Simulation summary

[PET-OMAD-S (machine-learned potential)] hcp Li: frequency of the lowest Γ-point optical mode (negative values denote imaginary frequencies) = 126.2 cm-1
[rVV10] Ba2SrSiCl2 [Immm]: frequency of the lowest Γ-point optical mode (negative values denote imaginary frequencies) = 61.52 cm-1
[r2SCAN meta-GGA] R-Nb2O5 [C2/m], +1% uniaxial strain along [010]: frequency of the lowest Γ-point optical mode (negative values denote imaginary frequencies) = 126.7 cm-1, mean high-frequency relative permittivity = 4.725, mean long-wavelength refractive index = 2.174; vs measured: unstrained Nb2O5 (B, C2/c): refractive index 2.64 (at 632.8 nm)
[DFT (PBEsol)] Mg3Y3AuSi2 [P-62m]: frequency of the lowest Γ-point optical mode (negative values denote imaginary frequencies) = 98.96 cm-1
[DFT (PBEsol)] A15 V3Pt [Pm-3n], +0.8% biaxial strain parallel to (001): frequency of the lowest Γ-point optical mode (negative values denote imaginary frequencies) = 89.74 cm-1
[DFT-LDA] GaAlAsSb [P3m1]: frequency of the lowest Γ-point optical mode (negative values denote imaginary frequencies) = 49.29 cm-1
[DFT (PBEsol)] LuAgSSe [R-3m], +3% biaxial strain parallel to (11-20): frequency of the lowest Γ-point optical mode (negative values denote imaginary frequencies) = 41.10 cm-1
[r2SCAN meta-GGA] LiCdPTe4 [I-4]: frequency of the lowest Γ-point optical mode (negative values denote imaginary frequencies) = 27.54 cm-1, mean high-frequency relative permittivity = 6.978, mean long-wavelength refractive index = 2.642
[DFT-LDA] SnPb3Se2Te2 [Fmm2]: frequency of the lowest Γ-point optical mode (negative values denote imaginary frequencies) = -25.70 cm-1
[r2SCAN meta-GGA] Hf2Ge [I4/mcm], -3% equibiaxial strain in (001), other strain components zero: frequency of the lowest Γ-point optical mode (negative values denote imaginary frequencies) = 102.2 cm-1
[r2SCAN+rVV10] W2TiMoTe8 [P3m1]: frequency of the lowest Γ-point optical mode (negative values denote imaginary frequencies) = 14.85 cm-1
[r2SCAN meta-GGA] Cu2Ga2Se3S [C2], under an applied pressure of 3 GPa: frequency of the lowest Γ-point optical mode (negative values denote imaginary frequencies) = 64.09 cm-1
[SG4] K3F2Br [Immm], under uniaxial strain of +4.5% in the [100] direction: frequency of the lowest Γ-point optical mode (negative values denote imaginary frequencies) = 41.86 cm-1, mean high-frequency relative permittivity = 2.196, mean long-wavelength refractive index = 1.482
[r2SCAN+D3(BJ)] MgSc2SiO6 [R-3]: frequency of the lowest Γ-point optical mode (negative values denote imaginary frequencies) = 212.8 cm-1, mean high-frequency relative permittivity = 3.977, mean long-wavelength refractive index = 1.994, linear birefringence (e-ray index minus o-ray index) = -0.086
[r2SCAN meta-GGA] GdIr2Ga2 [I4/mmm]: frequency of the lowest Γ-point optical mode (negative values denote imaginary frequencies) = 78.83 cm-1
[DFT (PBEsol)] KIrO2 [P63/mmc]: frequency of the lowest Γ-point optical mode (negative values denote imaginary frequencies) = 51.03 cm-1, Tr(κ_L)/3 at room temperature = 46.29 W/(m·K), in-plane (⊥ c) lattice thermal conductivity at room temperature = 66.96 W/(m·K), lattice contribution to the c-axis thermal conductivity at room temperature = 4.939 W/(m·K), mean phonon thermal conductivity κ_ph at room temperature, excluding phonon-isotope scattering = 49.28 W/(m·K), mean high-frequency relative permittivity = 6.280
[r2SCAN meta-GGA] Be2ZnSe3 [Cc], +3.6% biaxial strain in the (001) plane: frequency of the lowest Γ-point optical mode (negative values denote imaginary frequencies) = 78.01 cm-1, mean high-frequency relative permittivity = 5.850, mean long-wavelength refractive index = 2.419
[EAM (force field)] MgPd3Pt2 [P-3m1]: frequency of the lowest Γ-point optical mode (negative values denote imaginary frequencies) = 64.92 cm-1
[r2SCAN meta-GGA] Hf3Pt2 [P-3m1]: frequency of the lowest Γ-point optical mode (negative values denote imaginary frequencies) = 66.44 cm-1
[PET-OMat-S (machine-learned potential)] Ti4ZnSiC2 [P-6m2]: frequency of the lowest Γ-point optical mode (negative values denote imaginary frequencies) = 90.41 cm-1
[DFT (PBEsol)] Zn2GeO4 [I-42d]: frequency of the lowest Γ-point optical mode (negative values denote imaginary frequencies) = 88.86 cm-1, Tr(κ_L)/3 at room temperature = 8.795 W/(m·K), in-plane (⊥ c) lattice thermal conductivity at room temperature = 8.489 W/(m·K), lattice contribution to the c-axis thermal conductivity at room temperature = 9.409 W/(m·K), mean phonon thermal conductivity κ_ph at room temperature, excluding phonon-isotope scattering = 8.969 W/(m·K)
[r2SCAN meta-GGA] Sb2O5 [Fdd2], +2% biaxial strain parallel to (001): frequency of the lowest Γ-point optical mode (negative values denote imaginary frequencies) = 91.39 cm-1, mean high-frequency relative permittivity = 4.063, mean long-wavelength refractive index = 2.016; vs measured: unstrained Sb2O5 (phase not stated): refractive index 2 (mean index)
[r2SCAN meta-GGA] Hf2Cr3Mn [R-3m], +3.6% strain along [11-20], no Poisson relaxation: frequency of the lowest Γ-point optical mode (negative values denote imaginary frequencies) = 148.7 cm-1
[DFT (PBEsol)] Y3RhIn2Al3 [P-62m]: frequency of the lowest Γ-point optical mode (negative values denote imaginary frequencies) = 103.6 cm-1, phonon-limited basal-plane resistivity at room temperature = 26.06 μΩ-cm, ρ_c (phonon-limited, 300 K) = 28.80 μΩ-cm, λ_e-ph = 0.207, electron mean free path at room temperature = 9.753 nm
[DFT (PBEsol)] SrHfV2O8 [C2/m]: frequency of the lowest Γ-point optical mode (negative values denote imaginary frequencies) = 38.90 cm-1, mean high-frequency relative permittivity = 3.878, mean long-wavelength refractive index = 1.969
[r2SCAN+rVV10] CrGa2O4 [P-3m1]: frequency of the lowest Γ-point optical mode (negative values denote imaginary frequencies) = 52.10 cm-1
[PET-OMat-S (machine-learned potential)] Hf3VCN3 [I4mm] (remark: not the ground state): frequency of the lowest Γ-point optical mode (negative values denote imaginary frequencies) = 140.2 cm-1
[DFT (PBEsol)] Zr3PtAl3Ge2 [P-62m]: frequency of the lowest Γ-point optical mode (negative values denote imaginary frequencies) = 59.18 cm-1, phonon-limited basal-plane resistivity at room temperature = 158.1 μΩ-cm, ρ_c (phonon-limited, 300 K) = 317.3 μΩ-cm, λ_e-ph = 1.062, electron mean free path at room temperature = 1.619 nm
[DFT (PBEsol)] Ga3Al3B2As8 [R3m]: frequency of the lowest Γ-point optical mode (negative values denote imaginary frequencies) = 32.92 cm-1, Tr(κ_L)/3 at room temperature = 16.92 W/(m·K), in-plane (⊥ c) lattice thermal conductivity at room temperature = 20.07 W/(m·K), lattice contribution to the c-axis thermal conductivity at room temperature = 10.60 W/(m·K), mean phonon thermal conductivity κ_ph at room temperature, excluding phonon-isotope scattering = 17.15 W/(m·K)
[r2SCAN meta-GGA] Sr2BiSbO6 [R-3], under an applied pressure of 8 GPa: frequency of the lowest Γ-point optical mode (negative values denote imaginary frequencies) = 66.38 cm-1, mean high-frequency relative permittivity = 4.544, mean long-wavelength refractive index = 2.132, linear birefringence (e-ray index minus o-ray index) = -0.086
[BEEF-vdW] SrPtSO6 [P312]: frequency of the lowest Γ-point optical mode (negative values denote imaginary frequencies) = 120.7 cm-1
[PET-OMAD-S (machine-learned potential)] Ag3BiS4 [I-42m]: frequency of the lowest Γ-point optical mode (negative values denote imaginary frequencies) = 35.81 cm-1